Formula; Space group; Case; Functional; Remark; Result
Ru(0001), with a quarter layer of O in hcp hollows (2×2); -; "C atom (in C7H9; bonded to H and 2 C, and to Ru of the surface; C-C 1.46 Å, C-surface Ru 2.15 Å) of the adsorbed product of the step Ru(EtCp)2 → Ru(EtCp)* + EtCp*, coverage 0.99 per nm²"; r2SCAN ΔSCF on r2SCAN+rVV10 geometries; "not checked against measurements; the product may have lower forms"; "core-level C 1s binding-energy shift (relative to C bonded to H, 2 C and Ru in gaseous Ru(EtCp)2, the lower in binding energy of 2 such, after adding the adsorbate-free surface's work function) -0.90 eV; initial-state part of the C 1s shift (relative to C bonded to H, 2 C and Ru in gaseous Ru(EtCp)2, the lower in binding energy of 2 such, after adding the adsorbate-free surface's work function) 1.45 eV; final-state (screening) part of the C 1s shift (relative to C bonded to H, 2 C and Ru in gaseous Ru(EtCp)2, the lower in binding energy of 2 such, after adding the adsorbate-free surface's work function) -2.35 eV"
bare (0001)-oriented slab of hexagonal La2O3; -; "surface O atom (bonded to 2 La, and to C of the adsorbate; 1.6 Å above the adsorbate-free surface's top heavy atom) beside reacted hexafluorobutadiene (split into 3 × F (on La) and C4F3 (on La and O)), coverage 0.83 per nm²"; r2SCAN on r2SCAN+rVV10 geometries; other products may be lower; Bader charge on O in the ground state -1.23 e
α-cristobalite SiO2(101) with 4.9 single silanols per nm²; -; "band of the Si-O stretch of O bonded to Al and Si (mixed with the Al-O stretch of O bonded to Al and Si; one mode per cell) at the reacting site after the step O-SiMe3* + Al2Me6 → O-Al2Me5* + SiMe4 (earlier: SiMe3(NMe2) binds at O-H and loses NMe2 as HNMe2), 1.6 nm² cell"; r2SCAN+rVV10; "not checked against measurements; the product may have lower forms"; I_IR per cell (E ⊥ surface) 310 km/mol
polar orthorhombic hafnium(IV) oxide; Pca21; hydrogen interstitial neighboring lanthanum at the hafnium position, charge +1, spin 1/2, about C1 symmetry, nucleus: Hf with 7 O at 2.02 to 2.26 Å, 4.02 Å from the atom with the most spin; DD-PBE0 on HSE06 geometries; "a lower, rearranged state exists; the electron may be partly the host's own; the isotropic part lacks core polarization"; "¹⁷⁷Hf Fermi contact hyperfine interaction 14.4 MHz; ¹⁷⁷Hf anisotropic hyperfine parameter b (A∥ = a + 2b) 4.91 MHz"
AlN (wurtzite), B content 4.17% and Lu content 4.17% of cation sites; -; stress-free, one quasi-random Al44B2Lu2N48 cell, uniform polarization reversal through the layered hexagonal structure; r²SCAN; not checked against measurements; "barrier height for polarization switching 261.5 meV per formula unit; end-point energy difference of the switching path (final minus initial) at fixed dopant arrangement -4.7 meV per formula unit; switched charge density along c divided by two (P_s) 134.4 μC/cm2"
an N vacancy near the interface of HfO2 on GaN(0001); -; 3.5 Å into the GaN from interface 2, the N face, (000-1), of GaN against HfO2, at a site bonded to 4 Ga; HSE; "one site in one model; a metastable level; this method missed its lab check"; "ε_vert(+2→+1) − E_VBM(GaN) 1.75 eV; E_rel (q: +2 → +1, after the vertical transition) 1.04 eV; ε_vert(+1→+2) − E_VBM(GaN) -0.20 eV; E_rel (q: +1 → +2, after the vertical transition) 0.92 eV; 1D configuration coordinate offset ΔQ, charge states +2/+1 3.7 amu^½ Å"
β-Si3N4(0001) with NH2 and NH coverages of 6.0 and 6.0 nm⁻²; -; band of the Si-N stretch of NH bonded to Hf and Si (one mode per cell) at the reacting site after the step N-H* + Hf(NEtMe)4 → N-Hf(NEtMe)3* + HNEtMe, 1.5 nm² cell; r2SCAN+rVV10; "not checked against measurements; the product may have lower forms"; I_IR per cell (E ⊥ surface) 73 km/mol
WF6 on the Si-terminated tetragonal WSi2(112) surface at an initial W coverage of 18.5 atoms/nm²; -; 1.24 nm² cell; RPBE//rev-vdW-DF2; "the same calculation in rev-vdW-DF2 missed its lab check on clean surfaces; an adsorbed state may be short-lived; it may split as it lands; the layer is metastable; it binds differently on the clean surface"; ΔE_ads relative to the clean surface (positive = weaker adsorption) -2.85 eV
the gas-phase dissociation PdCp(OH) → PdCp + OH; -; -; CCSD(T)//ωB97X-D3(BJ); "not checked against measurements; a ground state's spin is unsure; a structure keeps a stray imaginary mode"; BDE(0 K) 2.78 eV
4H-carborundum; -; platinum at the silicon position, 4H polytype, charge 0, spin 1, on the hexagonal site of Si, about Cs symmetry, nucleus: C with 3 Si at 1.85 to 1.86 Å and 1 Pt at 2.09 Å, 2.09 Å from the atom with the most spin; r2SCAN on HSE06 geometries; "the ground state is unsure; in a test radical the isotropic part was over 25% off the all-electron value"; "¹³C Fermi contact term a 31.1 MHz; dipolar part of the ¹³C hyperfine interaction, (A∥ − A_iso)/2 10.9 MHz"
Ru2Al3; I4/mmm; randomly distributed C interstitials, 6.0 per 100 lattice sites; r2SCAN on PBEsol geometries; -; "approx. Al share of PDOS(E_F) 9 %; approx. Ru share of PDOS(E_F) 79 %; approx. C share of PDOS(E_F) 12 %"
non-polar orthorhombic (Pbcn) Hf0.5Zr0.5O2 with La on 6.25% of the cation sites and H on 3.12% of the anion sites; -; stress-free, one quasi-random Hf15Zr15La2O62H2 cell; HSE06 on r2SCAN+rVV10 geometries; not checked against measurements; energy above the polar orthorhombic phase (Pca2_1) 32.4 meV per formula unit
Rh(CH2CHCH2)3* + H* -> Rh(CH2CHCH2)2* + CH3CHCH2* on Rh (100); -; -; rev-vdW-DF2; "this method missed its lab check; a bond is so stretched that an adsorbate may be little more than its pieces; the saddle is only one stage's, and another may be higher; the barrier may be far too high, as the path may not begin at the reactant's lowest pose; the path may not begin at the reactant's pose; DFT didn't follow the whole path; the saddle is mainly another motion than the bond's breaking"; ΔE‡ from the separately adsorbed reactants 1.10 eV
adsorbate-free W (110) facet; -; "surface W atom (bonded to 10 W, and to Sn of the adsorbate; level with the adsorbate-free surface's top heavy atom; one of 2 alike) beside reacted SnCl4 (split into Sn (on W) and 4 × Cl (on W)), coverage 0.88 per nm²"; r2SCAN+rVV10; other products may be lower; "shortest W–W bond 2.65 Å; W-W bond length (max) 3.27 Å; d(W–Sn_ads) 2.73 Å"
the first transition state in the aqueous oxidation of the Si-H bond of SiH(GeH3)2-H (a cluster model of SiGe) by H2O2 with HF; -; "3 further explicit waters, etchant at 1 mol/L, its parts already together, multistep oxidation; at this point: Si-O forms and H transfer"; B3LYP-D4/C-PCM; -; "Si(central)–H(leaving) bond length 1.496 Å; imag. freq. (abs. value) 206 cm-1; forming Si–O bond distance 1.911 Å; angle θ between the incipient bond and the bond to the leaving group (LG) 81 degrees"
S replacing Si at the (101) twin boundary of C54-type TiSi2; -; 1.24 solute atoms per nm², with a the shortest axis and c the longest; LAK + Landauer transport; "the same calculation in r2SCAN missed its lab check on pure metals' clean boundaries; the solute hardly binds there; the solute's site lies off the boundary plane; may not be converged"; "ΔRA relative to the clean boundary 0.236 fΩ m²; resistance–area product (RA) 1.20 fΩ m²; 1 − T̄ (T̄ = mean electron transmission probability) 43.7 %; specific Landauer conductance (per unit area) 0.3641 ×10¹⁵ S/m²"
TaCl5 adsorbed on fluorinated β-Ga2O3(010), with 2.9 terminal F and 8.7 bridging F per nm²; -; coverage 0.73 per nm², intact; r2SCAN+rVV10; the surface is metastable, as it has a lower form; "deformation energy of the substrate 1.13 eV; deformation energy of the adsorbate 1.11 eV; adsorbate-surface interaction energy E_int at the adsorbed geometry -4.33 eV; non-local dispersion part of the adsorption energy -0.54 eV; change in zero-point energy upon adsorption 0.03 eV; highest normal-mode wavenumber of the adsorbate in the harmonic approximation 420 cm-1"
MoCo2B4; Immm; -; TASK; not checked against measurements; "areal ballistic conductance for transport normal to the (111) plane 0.571 ×10¹⁵ S/m²; mean ballistic G/A, averaged over all planes 0.513 ×10¹⁵ S/m²"
a-InZnO (In:Zn = 5:1); -; "O atom (bonded to 3 In and 1 Zn; to 2 In and 1 Zn without the defect; 3.18 Å from the defect) at interstitial H (charge -1; as a hydroxyl; nearest metals Zn at 2.5 Å, In at 2.7 Å, In at 2.9 Å, In at 2.9 Å and In at 3.1 Å)"; r²SCAN; "such values missed their lab check; a learned potential made the glass; it may ionize in a larger cell; metals trap two of the electrons, and in HSE06 such forms are almost never as stable as charge +1; includes a lasting rearrangement of the glass"; "¹⁷O NMR quadrupolar coupling parameter C_Q 3.12 MHz; asymmetry parameter of the nuclear quadrupole interaction 0.03"
product complex of the gas-phase ligand exchange WO2Cl2 + Al(N(CH3)2)3 → WO2(N(CH3)2)Cl + Al(N(CH3)2)2Cl; -; singlet; ωB97X-D3(BJ); -; "entropy with respect to the infinitely separated reactants (298 K, 1 bar) -186.2 J/(mol K); r(W–N) for the extra bond linking the two reactants 2.20 Å; W-N Mayer bond order (extra bond between the reactants) 0.60; r(O–Al) for the extra bond linking the two reactants 1.80 Å; O-Al Mayer bond order (extra bond between the reactants) 0.81; sum of Hirshfeld charges on the atoms of the first reactant -0.30 e"
surface reaction NH2* + O* ⟶ NH* + OH* on the Si/Ti-terminated Ti5Si3(0001) slab; -; -; RPBE//rev-vdW-DF2; "not checked against measurements; the program warned about an electronic state; an adsorbed atom has sunk below the surface"; reaction energy for separately adsorbed reactants and products 0.37 eV
isolated aluminum adatom on the (111) surface of gold subjected to 1.5% tensile biaxial strain; -; -; transition-state theory on RPBE with r2SCAN+rVV10's prefactor; "not checked against measurements; the adatom is metastable, as it's lower once it enters or rearranges the surface; the prefactor is assumed, and may be tenfold off; only a scale, as the barrier is under 3 kT"; "Γ_ex per path for adatom exchange with a surface atom at 25 °C 1.3e+12 s⁻¹; Γ_ex per path for adatom exchange with a surface atom at 100 °C 1.7e+12 s⁻¹; Γ_ex per path for adatom exchange with a surface atom at 250 °C 2.3e+12 s⁻¹; Γ_ex per path for adatom exchange with a surface atom at 400 °C 2.8e+12 s⁻¹"
cyclo[C(CH2CH3)(SiCl)CHCHCHCH]* → EtCp* + SiCl* on Co/Si-terminated CoSi2(110); -; -; rev-vdW-DF2; this method missed its lab check; forward barrier E_a,fwd, referenced to the adsorbed reactant 0.70 eV
HNMe2 adsorbed on bare α-Al2O3(1-102); -; coverage 0.82 per nm², intact; r2SCAN+rVV10; -; "q_ads (Bader, net) -0.01 e; adsorption-induced vacuum level shift -0.66 eV"